Computed values

formula & symmetry & system & functional & remark & total spin magnetic moment of the cell [μ_B] & largest single-site spin moment (m_max) [μ_B] \\
\hline
Ge3N4 & I-43d & substitutional C on the N site (C_N), 1 in every 16 substituted & DFT-PBE & - & 0.999 & 0.368 \\
GeSn3O8 & P2/m & neutral Sn vacancy (site 1 of 2), 48-atom cell & DFT-PBEsol & doubtful: the moment doesn't fit the electron count, so bands are partly filled on this k-mesh & 3.888 & 0.438 \\